Within TM, IrAl3 in P63/mmc, #194 is found to have a calculated band gap of 0.00 eV.
MnFe9CoPt in P4mm, #99 was studied in PBEsol, where its net magnetic moment equals 2.06 μB per atom.
BiBr3 in P21/c (+1% uniaxial strain along [010]) was studied in r²SCAN+D3(BJ), where its mean electron effective mass equals 0.67 electron masses.
Within PBEsol, W3CrO12 in I4mm, #107 is found to have a reflectance at 589 nm of 30.50 %, a refractive index at 589 nm of 2.958, a refractive index at 193 nm of 1.000 and an extinction coefficient at 193 nm of 1.441.
SrIrIn in Pnma, #62 was studied in LDA, where its formation energy equals -0.40 eV per atom.
Within PBEsol, ordered Sr0.5Ca0.5PtAl3 in Amm2, #38 is found to have a formation energy of -0.66 eV per atom.
C5H10N2Te2 in C2/c was studied in r²SCAN+D4, where its volume equals 11.0 Å³ per atom.
Within LDA (VWN), Kr in P63/mmc (at 4 GPa) is found to have a mean electron effective mass of 0.36 electron masses. When Kr (solid, Fm-3m) at ambient pressure is measured, the electron mass is 0.5 m_e (from Wannier series of methyl iodide impurity, impurity absorption spectra).